{"compound": "orthorhombic Sr2Au2Ge3 (strontium gold germanide)", "space_group": "Cmcm, No. 63", "method": "PET-OMat-S (machine-learned potential)", "cell volume per atom [Å^3/atom]": 23.7}
{"compound": "orthorhombic Pd2Ni intermetallic", "space_group": "Immm, No. 71", "method": "r2SCAN+rVV10", "magnetization M [μB/atom]": 0.54}
{"compound": "orthorhombic Ga3NP2(010) surface", "space_group": "Imm2, No. 44", "system": "10.9 Å film", "method": "r2SCAN+rVV10", "γ_surf [J/m²]": 1.06}
{"compound": "IrGe4", "space_group": "Ccce", "system": "(001) surface, 8.5 Å film", "method": "r2SCAN+SOC", "work function φ [eV]": 4.63}
{"compound": "tetragonal Sr2Au4Ga3Al intermetallic", "space_group": "P-4m2, No. 115", "system": "neutral Ga antisite on the Au site (site 1 of 3), 30-atom cell, from the pure elements", "method": "PET-OMat-S (machine-learned potential)", "formation energy E_f [eV]": 0.25}
{"compound": "rhombohedral MgLaAu4Zn2 intermetallic", "space_group": "R-3m, No. 166", "method": "PET-MAD-S 1.6 (machine-learned potential)", "cell volume per atom [Å^3/atom]": 19.5}
{"compound": "Mg5S4Se", "space_group": "I4/mmm", "system": "(100) surface, 5.6 Å film", "method": "HISS", "electron affinity (EA) [eV]": 3.55}
{"compound": "orthorhombic SmSeO3Cl", "space_group": "Pnma, No. 62", "method": "PBEsol", "magnetization M [μB/atom]": 0.83}